DFT results

compound & symmetry & case & experiment & method & remark & result \\
\hline
rhombohedral CoSc$_7$Cl$_{12}$ & #148 & calcium incorporated on the scandium sublattice (next to 5 Cl and 1 Co), 1 in 14 & - & HSE & - & computed widest DOS gap near the Fermi level E$_F$ 0.694 eV; computed occupied-unoccupied gap 0.694 eV; net spin magnetic moment per cell 1 μB; maximum local spin moment 0.811 μB \\
tetragonal MgC$_2$ & #136 & - & - & r²SCAN+SOC & - & computed widest DOS gap near the Fermi level E$_F$ 2.904 eV; computed occupied-unoccupied gap 2.904 eV \\
orthorhombic La$_2$STe$_2$ & #36 & - & - & RS-DDH & - & computed widest DOS gap near the Fermi level E$_F$ 1.908 eV; computed occupied-unoccupied gap 1.908 eV \\
orthorhombic Ga$_4$BaO$_7$ & #31 & lead incorporated on the gallium sublattice (site 2 of 2), 1 in 16 & - & GW (G0W0@r²SCAN) & doubtful & computed widest DOS gap near the Fermi level E$_F$ 2.205 eV \\
tetragonal GaInLi$_2$S$_4$ & #82 & - & - & MS0 & - & computed widest DOS gap near the Fermi level E$_F$ 3.258 eV; computed occupied-unoccupied gap 3.258 eV \\
zircon-type LuVO4 & I41/amd & Ta substituting for Lu, 1 in 6 & undoped LuVO4 (I41/amd): band gap 3.8 eV (single crystal) & HSE & - & computed widest DOS gap near the Fermi level E$_F$ 1.958 eV; computed occupied-unoccupied gap 1.826 eV; net spin magnetic moment per cell 2 μB; maximum local spin moment 0.677 μB \\
InGa3Al3As7 & Cm & - & - & r²SCAN & - & computed widest DOS gap near the Fermi level E$_F$ 0.707 eV; computed occupied-unoccupied gap 0.707 eV \\
H2VO3 & C2/c & Ta substituting for V, 12.5% Ta & - & rVV10 & - & computed widest DOS gap near the Fermi level E$_F$ 1.631 eV; computed occupied-unoccupied gap 0.000 eV \\
tetragonal Nb$_3$Sr$_2$CsO$_{10}$ & #123 & neutral strontium vacancy defect, 32-atom cell & - & CAM-B3LYP & doubtful: the k-mesh, or the interpolation on it, may be too coarse & computed widest DOS gap near the Fermi level E$_F$ 1.934 eV; net spin magnetic moment per cell 2 μB; maximum local spin moment 0.498 μB \\
Cs4Cu2SbBi & Amm2 & Zn substituting for Cu, 25% Zn & - & B1WC & doubtful: a hybrid seldom loses a moment, so this one has probably kept a false state from its start & computed widest DOS gap near the Fermi level E$_F$ 0.837 eV; computed occupied-unoccupied gap 0.000 eV; net spin magnetic moment per cell 0.000 μB; maximum local spin moment 0.000 μB \\
monoclinic ZnAuCsSe$_2$ & #12 & neutral cesium vacancy defect, 30-atom cell & - & DFT-LDA & - & computed widest DOS gap near the Fermi level E$_F$ 1.682 eV; computed occupied-unoccupied gap 0.000 eV \\
monoclinic NaPS$_3$ & #11 & arsenic incorporated on the sulfur sublattice (site 3 of 5), 1 in 24 & - & r²SCAN+D3(BJ) & - & computed widest DOS gap near the Fermi level E$_F$ 0.913 eV; computed occupied-unoccupied gap 0.913 eV \\
delafossite AlCuO$_2$ & #166 & palladium incorporated on the aluminum sublattice, 1 in 13 & - & r²SCAN+D3(BJ)-ATM & - & computed widest DOS gap near the Fermi level E$_F$ 0.796 eV; computed occupied-unoccupied gap 0.000 eV \\
PrC3O6H3 & R3m & neutral V_O center (2-fold site), 26-atom supercell & - & HSE12s & doubtful & computed widest DOS gap near the Fermi level E$_F$ 3.604 eV \\
monoclinic FeCaO$_2$Cl & #12 & silver incorporated on the calcium sublattice, 1 in 6 & - & B3LYP & not the ground state & computed widest DOS gap near the Fermi level E$_F$ 1.392 eV; computed occupied-unoccupied gap 1.392 eV; net spin magnetic moment per cell 29 μB; maximum local spin moment 4.109 μB \\
monoclinic GaIn$_6$P$_4$As$_3$ & #8 & neutral arsenic vacancy defect (next to 1 Ga and 3 In), 42-atom cell & - & HSE & - & computed widest DOS gap near the Fermi level E$_F$ 0.433 eV; computed occupied-unoccupied gap 0.000 eV \\